First-principles data

When tin at the tantalum position in Heusler AlCo2Ta (1 of 8 replaced) is calculated with r2SCAN+rVV10, the near-Fermi-level density of states (DOS, window half-width ≈ 0.4 eV) is 0.220 states/eV per atom, the degree of spin polarisation around EF is 95.72 %, the total magnetic moment per cell is 15 Bohr magnetons and the maximum spin magnetic moment on a single atom is 1.195 Bohr magnetons.
When a neutral Li interstitial in Sc2PAs (P4/mmm) (32-atom cell) is calculated with r2SCAN meta-GGA, the near-Fermi-level density of states (DOS, window half-width ≈ 0.4 eV) is 0.141 states/eV per atom.
When cadmium at the magnesium position (site 2 of 2) in orthorhombic ZnNiMg4 (Fmmm) (1 of 16 replaced) is calculated with HSE12, the near-Fermi-level density of states (DOS, window half-width ≈ 0.4 eV) is 0.299 states/eV per atom.
When mitrofanovite Pt3Te4 is calculated with rVV10, the near-Fermi-level density of states (DOS, window half-width ≈ 0.4 eV) is 0.383 states/eV per atom.
We ran HISS on hexagonal MoTa5N6 (P-6) and found that its near-Fermi-level density of states (DOS, window half-width ≈ 0.4 eV) is 0.196 states/eV per atom.
We ran r2SCAN meta-GGA on V substituting for Al in NbRu2Al (Fm-3m) (1 in 8) and found that its near-Fermi-level density of states (DOS, window half-width ≈ 0.4 eV) is 0.132 states/eV per atom, its degree of spin polarisation around EF is 37.45 %, its total magnetic moment per cell is 1.775 Bohr magnetons and its maximum spin magnetic moment on a single atom is 1.413 Bohr magnetons.
We ran r2SCAN meta-GGA on carbon at the nitrogen position in cubic In2La6N (Fm-3m) (1 of 4 replaced) and found that its near-Fermi-level density of states (DOS, window half-width ≈ 0.4 eV) is 0.924 states/eV per atom.
We ran HSE06 hybrid DFT on tetragonal ordered AlTe0.5S0.5 (P4/mmm) and found that its near-Fermi-level density of states (DOS, window half-width ≈ 0.4 eV) is 0.281 states/eV per atom.
We ran r2SCAN meta-GGA on ScMn4P2 (P42/mnm) and found that its near-Fermi-level density of states (DOS, window half-width ≈ 0.4 eV) is 0.810 states/eV per atom.
We ran HSE06 hybrid DFT on triclinic Al2InPd8 (P-1) and found that its near-Fermi-level density of states (DOS, window half-width ≈ 0.4 eV) is 0.279 states/eV per atom.
We ran r2SCAN meta-GGA on orthorhombic Cr2TaZrO8 (Cmmm) and found that its near-Fermi-level density of states (DOS, window half-width ≈ 0.4 eV) is 0.238 states/eV per atom, its degree of spin polarisation around EF is 99.99 % and its maximum spin magnetic moment on a single atom is 2.285 Bohr magnetons.
We ran HSE06 hybrid DFT on molybdenum at the ruthenium position in tetragonal RuMnYC2 (I-4m2) (1 of 5 replaced) (remark: doubtful: it relaxed to a cell whose proportions differ from the given one's by over 8%) and found that its near-Fermi-level density of states (DOS, window half-width ≈ 0.4 eV) is 0.228 states/eV per atom, its degree of spin polarisation around EF is -7.08 %, its total magnetic moment per cell is 12.88 Bohr magnetons and its maximum spin magnetic moment on a single atom is 3.081 Bohr magnetons.